DFT results

According to r2SCAN-D4/SMD//B3LYP-D4, the aqueous-phase reaction of H2O with GeH2(GeH3)-GeH3 (Ge cluster model) that breaks the Ge-Ge bond (microsolvated with 1 extra H2O, in neat H2O, adduct-free direct route) (remark: this method missed its lab check; the change with temperature is unreliable; a lower path may exist; ωB97M-V's barriers for Ge and SiGe are far above those from measured etch rates) has a lg(k/s⁻¹) per bond from Eyring theory in pure H2O at 80 °C of -15.2 and a lg(k/s⁻¹) per bond from Eyring theory in pure H2O at 160 °C of -11.2.